First-principles data

harmonic transition-state theory on RPBE//rev-vdW-DF2 gives the elementary step CH₃C* + * → CH₃* + C* on Ru(101̄5) a base-10 logarithm of the forward reaction rate constant in s⁻¹ at 200 °C of 1.6, a base-10 logarithm of the forward reaction rate constant in s⁻¹ at 300 °C of 3.6, a base-10 logarithm of the forward reaction rate constant in s⁻¹ at 400 °C of 5.0 and a log10 of the site-normalized backward rate constant in s⁻¹ at unit coverages, 300 °C of 1.8.

harmonic transition-state theory on optB88-vdW//rev-vdW-DF2 gives the elementary step HCOOH* + O* → HCOO* + OH* on Mo(321) (remark: the same calculation in rev-vdW-DF2 missed its lab check on barriers) a log10 k_fwd (s⁻¹ per site, unit coverages) at 200 °C of 11.4, a log10 k_fwd (s⁻¹ per site, unit coverages) at 300 °C of 11.6, a log10 k_fwd (s⁻¹ per site, unit coverages) at 400 °C of 11.6 and a log10 of the site-normalized backward rate constant in s⁻¹ at unit coverages, 300 °C of 4.8.